DFT results

r2SCAN with semicore states gives a Ga atom (bonded to 4 O at 1.80 to 1.87 Å) in a-InGaZnO4 (cooling rate 270 K/ps) (defect-free, quenched sample 4) (remark: such values missed their lab check; a learned potential made the glass) a quadrupole interaction constant C_Q of the ⁷¹Ga nucleus of -12.6 MHz.